According to optB88-vdW//rev-vdW-DF2, the reaction RhF6* → RhF5* + F* on Rh(111) precovered with 7.9 CO per nm² (1.01 nm² cell) (remark: the same calculation in rev-vdW-DF2 missed its lab check on clean surfaces' barriers; any barrier to entering the layer is left out) has an energy of the activated complex relative to the reactant in the gas phase of -2.81 eV. According to RPBE//rev-vdW-DF2, the reaction CH<sub>3</sub>CH<sub>2</sub>OH* → CH<sub>3</sub>CHOH* + H* on Ru(0001) precovered with 1.3 DMBD per nm² (1.59 nm² cell, dmbd: 2,3-dimethylbutadiene) (remark: any barrier to entering the layer is left out) has an energy of the activated complex relative to the reactant in the gas phase of 1.03 eV. According to optB88-vdW//rev-vdW-DF2, CH<sub>3</sub>CH(CH<sub>3</sub>)OH(a) → CH<sub>3</sub>CH(CH<sub>3</sub>)O(a) + H(a) on the Mo(110) surface with a preadsorbed fluorine density of 10.7 atoms/nm² (1.12 nm² surface supercell) (remark: the same calculation in rev-vdW-DF2 missed its lab check on clean surfaces' barriers; the layer has a lower arrangement that the search missed; the barrier may be too high, as the path starts above the reactants' lowest state; any barrier to entering the layer is left out) has an energy of the activated complex relative to the reactant in the gas phase of -0.73 eV. According to r2SCAN+rVV10//rev-vdW-DF2, the reaction HCOOH* → CHOH* + O* on Ir(111) precovered with 3.1 acac per nm² (1.61 nm² cell, acac: acetylacetonate) (remark: the same calculation in rev-vdW-DF2 missed its lab check on clean surfaces' barriers; the layer has a lower arrangement that the search missed; counts from the reactant's rearranged layer; the top may be too high, as its layer is in a higher form than the reactant's; the search may have missed a lower arrangement of the layer) has an energy of the activated complex relative to the reactant in the gas phase of 0.82 eV.